A (010)-oriented surface of orthorhombic disilicon dinitride oxide (space group Cmc2₁) (5.5 Å thick film) was studied in GGA-PBE, where its specific surface energy equals 1.97 J/m².
A Pb dopant on an Al site (Pb_{Al}) in tetragonal manganese aluminum oxide (space group I4₁/amd) (substituted fraction x = 1/8) was studied in GGA-PBEsol (remark: doubtful), where its total spin moment per cell equals 0.107 μ_B and its largest local magnetic moment (spin contribution) equals 4.753 μ_B.
hexagonal Ta₃Mn₃Sn₂ (space group P6̄m2) was studied in PET-OMat-S (machine-learned potential), where its ΔH_f equals 0.09 eV atom⁻¹.
Within GGA-PBE, a (112̄0)-oriented surface of trigonal ordered MgS₀.₅Se₀.₅ (space group P3m1) (10.3 Å thick film) is found to have a specific surface energy of 0.47 J/m².
Within rigid-ion Morse (force field), the (100) surface of SnSiO4 (space group Pmn21) (6.0 Å film) is found to have a specific surface energy of 1.41 J/m².
Within GGA-PBEsol, a (100)-oriented surface of orthorhombic Ti₂CSi (space group Pmn2₁) (8.9 Å thick film) is found to have an electron work function of 3.62 eV.
Within GGA-PBE, a (112̄0)-oriented surface of trigonal CdZnNF (space group P3m1) (10.2 Å thick film) (remark: doubtful: it includes the strain energy of another functional's geometry) is found to have a specific surface energy of 0.51 J/m².
tetragonal ordered PtSi₀.₂₅Ge₀.₇₅ (space group I4mm) was studied in r2SCAN meta-GGA, where its density ρ equals 13.59 g cm⁻³, its mean nearest-neighbour (NN) spacing equals 2.478 angstrom, its length of lattice vector a equals 4.997 angstrom, its unit-cell parameter c equals 10.05 angstrom and its average distance between Pt and its 6 nearest neighbours equals 2.578 angstrom.